DFT results

| Formula | Space group | System | Functional | Remark | Formation energy E_f [eV] |
|---|---|---|---|---|---|
| SrMnNiGe2 | I-4m2, no. 119 | neutral Sr self-interstitial, 25-atom cell, chemical potentials of the pure elements | optPBE-vdW | doubtful: it includes the strain energy of another functional's geometry | 4.41 |
| Mn2ZnO6 | P-31m, no. 162 | neutral Cu in an interstitial position, 27-atom cell, chemical potentials of the pure elements | AM05 | doubtful: it includes the strain energy of another functional's geometry | -0.89 |
| La2Pd4Sb3As | P-4m2, no. 115 | neutral Pd vacancy (site 2 of 3), 30-atom cell, chemical potentials of the pure elements | PBEsol | - | 1.19 |
| Ga3Al2P2As3 | Cm | neutral P vacancy (site 2 of 2), 30-atom cell, from the pure elements | PBEsol | - | 3.42 |
| MgPb2S2Se | I4/mmm | neutral Pb vacancy, 30-atom cell, from the pure elements | PET-OMat-S (machine-learned potential) | - | 2.03 |
| ordered NbGa1.5Al1.5 | P-4m2, no. 115 | neutral Ga-on-Al antisite defect (next to 4 Al, 4 Ga and 4 Nb), 32-atom cell, chemical potentials of the pure elements | HSE06 | doubtful: it includes the strain energy of another functional's geometry | 0.26 |
| Sc3PTe | P-1, no. 2 | neutral Sc vacancy (site 1 of 3), 30-atom cell, chemical potentials of the pure elements | PBEsol | - | 1.72 |
| Sc3Si5 | P1, no. 1 | neutral Si vacancy (6-fold site), Si-rich limit, 32-atom supercell | r2SCAN+D3(BJ) | - | 1.21 |
| TaMo4S10 | Cm, no. 8 | neutral S vacancy (site 7 of 10), 30-atom cell, chemical potentials of the pure elements | rVV10 | - | 3.01 |
| Sr3AlO4H | I4/mcm, no. 140 | neutral O vacancy, 36-atom cell, chemical potentials of the pure elements | r2SCAN+D4 | - | 6.71 |
| NbMoCo4 | R-3m, no. 166 | neutral Mo vacancy, 36-atom cell, chemical potentials of the pure elements | HSE06 | doubtful: it includes the strain energy of another functional's geometry | 3.26 |
| ordered Mg0.75Hg0.25S | Cmmm, no. 65 | neutral Hg vacancy, 32-atom cell, chemical potentials of the pure elements | PBEsol | - | 1.74 |
| SbSBr | Pnma | neutral Sb-on-S antisite, 24-atom cell, from the pure elements | SevenNet-l3i5+D3(BJ) (machine-learned potential) | - | 1.37 |
| TiRu6Si5 | C2/m, no. 12 | neutral Si vacancy (site 1 of 3), 36-atom cell, chemical potentials of the pure elements | r2SCAN+SOC | doubtful: it includes the strain energy of another functional's geometry | 1.31 |
| TiCo2Pt | P4_2/mmc, no. 131 | neutral Co vacancy (site 2 of 2), 32-atom cell, chemical potentials of the pure elements | PBEsol | - | 1.89 |
| Pt5PbSi | P4/mmm | neutral Pt vacancy (11-fold site), 28-atom cell, from the pure elements | LDA | doubtful: it includes the strain energy of another functional's geometry | 1.37 |
| ordered In0.25Ga0.75Se | - | neutral Se vacancy (site 2 of 4) in a sheet, 32-atom cell, chemical potentials of the pure elements | LDA | doubtful: it includes the strain energy of another functional's geometry | 2.99 |
| W3MoS5Te3 | Pm, no. 6 | neutral S vacancy (site 1 of 5), 24-atom cell, chemical potentials of the pure elements | r2SCAN+rVV10 | - | 3.80 |
| ScGaO3 | R3 | neutral Sc interstitial, 40-atom cell, from the pure elements | PBEsol | - | 0.73 |
| CsMg2Cd2As3 | Pmmm, no. 47 | neutral As self-interstitial, 32-atom cell, chemical potentials of the pure elements | r2SCAN+rVV10 | doubtful: it includes the strain energy of another functional's geometry | 1.97 |
| Cd3ZnS4 | P3m1 | neutral Cd vacancy (site 1 of 6), 48-atom cell, from the pure elements | HSE06 | doubtful: it includes the strain energy of another functional's geometry | 5.11 |
| ZnTiNb2O8 | P2, no. 3 | neutral Ti-on-Nb antisite defect (4-fold site), 24-atom cell, chemical potentials of the pure elements | AM05 | doubtful: it includes the strain energy of another functional's geometry | 1.44 |
| MoIr4Cu3Al4 | C2, no. 5 | neutral Ir vacancy (next to 5 Al, 4 Cu, 2 Ir and 1 Mo), 36-atom cell, chemical potentials of the pure elements | PET-MAD-S 1.6 (machine-learned potential) | - | 2.65 |
| Ni2AgCuAl6 | P3m1, no. 156 | neutral Al-on-Ni antisite defect (site 1 of 2), 40-atom cell, chemical potentials of the pure elements | LDA | doubtful: it includes the strain energy of another functional's geometry | 2.50 |
| Ca6Mg2N | Fm-3m, no. 225 | neutral N vacancy, 36-atom cell, chemical potentials of the pure elements | LDA | doubtful: it includes the strain energy of another functional's geometry | 3.22 |
| TiNb2WAl12 | Cmm2, no. 35 | neutral Nb vacancy (site 2 of 2), 48-atom cell, chemical potentials of the pure elements | PBEsol | - | 2.47 |
| HfZr3S4Se4 | P1, no. 1 | neutral Zr vacancy (site 3 of 3), 24-atom cell, chemical potentials of the pure elements | rVV10 | doubtful: it relaxed to a cell whose proportions differ from the given one's by over 8% | 6.38 |
| Ba2RhIr3Sn4 | P-4m2, no. 115 | neutral Sn vacancy (site 3 of 3), 30-atom cell, chemical potentials of the pure elements | SevenNet-l3i5 (machine-learned potential) | - | 3.05 |
| Ti6GaSn2 | P31m, no. 157 | neutral Sn self-interstitial, 27-atom cell, chemical potentials of the pure elements | r2SCAN | - | 3.78 |
| Zr4PdAg | P4/mmm, no. 123 | neutral Pd vacancy, 24-atom cell, chemical potentials of the pure elements | PBEsol | - | 2.29 |
| Sc5Ga2Si | Fmmm, no. 69 | neutral Ga self-interstitial, 32-atom cell, chemical potentials of the pure elements | HSE06 | doubtful: it includes the strain energy of another functional's geometry | 1.02 |
| TiCrCo2 | P4/mmm, no. 123 | neutral Co vacancy, 32-atom cell, chemical potentials of the pure elements | PBEsol | - | 1.62 |